DFT results

At the r2SCAN level, Cu₂Ir₂La₃Ge₄ [Immm, #71] shows a n(La 5d) per atom summed over filled states of 2.2, a band center ε_5d − EF of occupied La states of -2.47 eV, a n(La 4f) per atom summed over filled states of 0.2, a band center ε_4f − EF of occupied La states of -1.95 eV, a n(Ir 5d) per atom summed over filled states of 8.0 and a band center ε_5d − EF of occupied Ir states of -3.17 eV.
At the r2SCAN+U+rVV10 level, AgWCl6 [P-1] shows a n(Ag 4d) per atom summed over filled states of 9.9, a centre of gravity of the occupied Ag 4d states with respect to the top of the valence band of -2.44 eV, a n(W 5d) per atom summed over filled states of 4.1, a n(Cl 3p) per atom summed over filled states of 5.4 and a centre of gravity of the occupied Cl 3p states with respect to the top of the valence band of -3.27 eV.
At the r2SCAN+rVV10 level, MnYCsTe₃ [Cmcm, #63] shows a n(Cs 5p) per atom summed over filled states of 6.0, a centre of gravity of the occupied Cs 5p states with respect to the top of the valence band of -8.32 eV, a n(Y 4d) per atom summed over filled states of 1.9, a n(Mn 3d) per atom summed over filled states of 5.4, a centre of gravity of the occupied Mn 3d states with respect to the top of the valence band of -2.85 eV and a n(Te 5s) per atom summed over filled states of 1.8.
According to r2SCAN, AuAgPd₂ [R3m, #160] has a n(Pd 4d) per atom summed over filled states of 9.4, a band center ε_4d − EF of occupied Pd states of -2.13 eV, a n(Ag 4d) per atom summed over filled states of 9.9, a band center ε_4d − EF of occupied Ag states of -4.46 eV, a n(Au 5d) per atom summed over filled states of 9.7 and a band center ε_5d − EF of occupied Au states of -4.22 eV.
At the r2SCAN+rVV10 level, C5H5BrCuIN2 [P21/c] shows a n(H 1s) per atom summed over filled states of 0.5, a centre of gravity of the occupied H 1s states with respect to the top of the valence band of -7.60 eV, a n(I 5p) per atom summed over filled states of 5.5, a centre of gravity of the occupied I 5p states with respect to the top of the valence band of -3.06 eV, a n(Br 4p) per atom summed over filled states of 5.0 and a centre of gravity of the occupied Br 4p states with respect to the top of the valence band of -3.73 eV.
At the r2SCAN level, GaTa₃Si [Cmmm, #65] shows a n(Si 3p) per atom summed over filled states of 2.8 and a band center ε_3p − EF of occupied Si states of -4.59 eV.
According to r2SCAN, IrTi₆Te₂ [P6̄2m, #189] has a n(Te 5p) per atom summed over filled states of 4.4 and a band center ε_5p − EF of occupied Te states of -5.30 eV.
According to r2SCAN, BiPd2Se3 [P-3m1] has a n(Se 4p) per atom summed over filled states of 4.4 and a band center ε_4p − EF of occupied Se states of -3.52 eV.
At the r2SCAN+U+rVV10 level, TiCaCsCl₆ [C2, #5] shows a n(Cs 5p) per atom summed over filled states of 6.0, a centre of gravity of the occupied Cs 5p states with respect to the top of the valence band of -7.50 eV, a n(Ti 3d) per atom summed over filled states of 2.4, a centre of gravity of the occupied Ti 3d states with respect to the top of the valence band of -2.54 eV, a n(Cl 3p) per atom summed over filled states of 5.6 and a centre of gravity of the occupied Cl 3p states with respect to the top of the valence band of -2.94 eV.
At the r2SCAN level, Mg2Ni2Ge3 [C2/m] shows a n(Ni 3d) per atom summed over filled states of 9.0, a band center ε_3d − EF of occupied Ni states of -2.51 eV, a n(Ge 4s) per atom summed over filled states of 1.5, a band center ε_4s − EF of occupied Ge states of -9.24 eV, a n(Ge 4p) per atom summed over filled states of 3.2 and a band center ε_4p − EF of occupied Ge states of -4.23 eV.
At the r2SCAN level, Hf2Rh5Ge [Pbam] shows a n(Ge 4p) per atom summed over filled states of 2.8 and a band center ε_4p − EF of occupied Ge states of -4.24 eV.
At the r2SCAN level, IrFe₂Mn [P4/mmm, #123] shows a n(Mn 3d) per atom summed over filled states of 5.5, a band center ε_3d − EF of occupied Mn states of -3.55 eV, a n(Fe 3d) per atom summed over filled states of 6.7, a band center ε_3d − EF of occupied Fe states of -2.95 eV, a n(Ir 5d) per atom summed over filled states of 8.2 and a band center ε_5d − EF of occupied Ir states of -3.44 eV.
At the r2SCAN level, OsAlCa₂O₆ [P2₁/c, #14] shows a n(Al 3p) per atom summed over filled states of 0.6, a centre of gravity of the occupied Al 3p states with respect to the top of the valence band of -5.85 eV, a n(Os 5d) per atom summed over filled states of 5.3, a centre of gravity of the occupied Os 5d states with respect to the top of the valence band of -4.77 eV, a n(O 2p) per atom summed over filled states of 5.1 and a centre of gravity of the occupied O 2p states with respect to the top of the valence band of -3.99 eV.
According to r2SCAN+rVV10, C₄H₁₄Br₄N₂Pb [P1̄, #2] has a n(Pb 6p) per atom summed over filled states of 1.2, a centre of gravity of the occupied Pb 6p states with respect to the top of the valence band of -2.78 eV, a n(C 2p) per atom summed over filled states of 3.0, a centre of gravity of the occupied C 2p states with respect to the top of the valence band of -5.47 eV, a n(Br 4p) per atom summed over filled states of 5.5 and a centre of gravity of the occupied Br 4p states with respect to the top of the valence band of -1.75 eV.
At the r2SCAN level, V₂TlS₄ [Imm2, #44] shows a n(Tl 6s) per atom summed over filled states of 1.8, a centre of gravity of the occupied Tl 6s states with respect to the top of the valence band of -5.42 eV, a n(Tl 6p) per atom summed over filled states of 1.0, a n(V 3d) per atom summed over filled states of 3.8, a centre of gravity of the occupied V 3d states with respect to the top of the valence band of -2.48 eV and a n(S 3p) per atom summed over filled states of 4.5.
According to r2SCAN, Rh₄La₂Sb₃ [Cmce, #64] has a n(Sb 5s) per atom summed over filled states of 1.5, a band center ε_5s − EF of occupied Sb states of -10.22 eV, a n(Sb 5p) per atom summed over filled states of 3.2 and a band center ε_5p − EF of occupied Sb states of -3.98 eV.
According to r2SCAN, MoWErNaO₈ [I4̄, #82] has a n(Er 5d) per atom summed over filled states of 1.1, a centre of gravity of the occupied Er 5d states with respect to the top of the valence band of -3.15 eV, a n(W 5d) per atom summed over filled states of 3.1, a centre of gravity of the occupied W 5d states with respect to the top of the valence band of -3.83 eV, a n(Mo 4d) per atom summed over filled states of 3.4 and a centre of gravity of the occupied Mo 4d states with respect to the top of the valence band of -3.96 eV.
At the r2SCAN level, Ga₅CuMg [P4/mmm, #123] shows a n(Cu 3d) per atom summed over filled states of 9.7, a band center ε_3d − EF of occupied Cu states of -4.07 eV, a n(Ga 4s) per atom summed over filled states of 1.2, a band center ε_4s − EF of occupied Ga states of -6.06 eV, a n(Ga 4p) per atom summed over filled states of 2.2 and a band center ε_4p − EF of occupied Ga states of -4.07 eV.
At the r2SCAN+rVV10 level, Bi₅Sr₈S [I4̄, #82] shows a n(Bi 6s) per atom summed over filled states of 1.8, a band center ε_6s − EF of occupied Bi states of -9.71 eV, a n(Bi 6p) per atom summed over filled states of 4.8, a band center ε_6p − EF of occupied Bi states of -1.09 eV, a n(S 3p) per atom summed over filled states of 5.4 and a band center ε_3p − EF of occupied S states of -2.80 eV.
According to r2SCAN+rVV10, CmOBr [P4/nmm, #129] has a Cm 6d orbital occupancy per atom of 1.2, a centroid of the occupied Cm 6d PDOS (VBM set to zero) of -3.02 eV, a Cm 5f orbital occupancy per atom of 7.1, a centroid of the occupied Cm 5f PDOS (VBM set to zero) of -1.13 eV, a n(O 2p) per atom summed over filled states of 4.8 and a centre of gravity of the occupied O 2p states with respect to the top of the valence band of -2.66 eV.
At the r2SCAN level, ZrMgBi₂O₆ [R3, #146] shows a n(O 2p) per atom summed over filled states of 5.1 and a centre of gravity of the occupied O 2p states with respect to the top of the valence band of -2.25 eV.
At the r2SCAN level, TlPt₅As [P4/mmm, #123] shows a n(As 4s) per atom summed over filled states of 1.6, a band center ε_4s − EF of occupied As states of -13.22 eV, a n(As 4p) per atom summed over filled states of 3.4 and a band center ε_4p − EF of occupied As states of -5.97 eV.
According to r2SCAN, La3Cu3Zn [Cmcm] has a n(La 5d) per atom summed over filled states of 2.5, a band center ε_5d − EF of occupied La states of -1.76 eV, a n(La 4f) per atom summed over filled states of 0.2, a band center ε_4f − EF of occupied La states of -1.51 eV, a n(Cu 3d) per atom summed over filled states of 9.7 and a band center ε_3d − EF of occupied Cu states of -3.29 eV.
At the r2SCAN level, AgSiP [R3m, #160] shows a n(Ag 4d) per atom summed over filled states of 9.8, a centre of gravity of the occupied Ag 4d states with respect to the top of the valence band of -3.55 eV, a n(Si 3p) per atom summed over filled states of 2.6, a n(P 3p) per atom summed over filled states of 3.7 and a centre of gravity of the occupied P 3p states with respect to the top of the valence band of -3.36 eV.